Simulation summary

## tetragonal LaNiGa3 in I-4m2, #119
DFT-r2SCAN results
mean Bader basin volume V_Bader of La: 22.1 Å3
mean Bader basin volume V_Bader of Ni: 16.6 Å3
mean Bader basin volume V_Bader of Ga: 18.1 Å3